DFT results

Within HSE06 hybrid DFT, silicon-site vanadium in 4H-SiC (4H polytype, charge -1, spin 1, on the quasi-cubic site of Si, about C3v symmetry, nucleus: V with 4 C at 2.02 to 2.06 Å, part of the defect and with the most spin) (remark: transition-metal guests' couplings missed their lab check; the orbital term is left out, and may be large) is found to have a principal ⁵¹V hyperfine coupling constant of smallest magnitude of -57.1 MHz, a middle ⁵¹V HFC tensor eigenvalue (sorted by absolute value) of -77.0 MHz, a ⁵¹V HFC tensor eigenvalue with the largest absolute value of -77.0 MHz and a core-electron contribution to the ⁵¹V Fermi contact coupling of -231 MHz.